{"compound": "m-ZrO2", "system": "Be incorporated on the Zr sublattice, charge -1, spin 1/2, about C1 symmetry, nucleus: Zr with 7 O at 2.03 to 2.29 Å, 4.25 Å from the atom with the most spin", "method": "r2SCAN on HSE06 geometries", "remark": "this charge is never the stable one; the isotropic part lacks core polarization; in a test radical the isotropic part was over 25% off the all-electron value", "axial ⁹¹Zr hyperfine coupling b (A∥ = a + 2b) [MHz]": -5.97}